Task: estimate the r²SCAN+U result for VMg₃₀CuO₃₂ (space group Pmmm, No. 47).
Answer: field gradient Vzz (Cu) 4.94 ×10²¹ V/m², field gradient's asymmetry (Cu) 0.30, quadrupole coupling size (Cu) 26.3 MHz, highest NQR line (Cu) 13.3 MHz, field gradient Vzz (V) 7.47 ×10²¹ V/m² and field gradient's asymmetry (V) 0.82